| compound | space group | system | method | volume [Å³/atom] |
|---|---|---|---|---|
| Ga₂Al₃O₈ | C2/m, monoclinic | +1% (010) biaxial strain | SevenNet-0 (machine-learned potential) | 10.2 |